Calculated properties

With r2SCAN+rVV10, we obtain for a (10-10)-cut slab of B4 (wurtzite, P63mc) ZnO with 6 cationic layers and vacuum on both sides (2×1 cell, with 1 H2O taken up on each face per 34 Å² cell) (remark: not checked against measurements) a surface stress along the cell's 6.46 Å edge (positive if tensile) of -0.33 N/m, a surface stress perpendicular to the cell's 6.46 Å edge (positive if tensile) of 0.11 N/m and a magnitude of the shear surface stress along the cell's 6.46 Å edge of 0.00 N/m.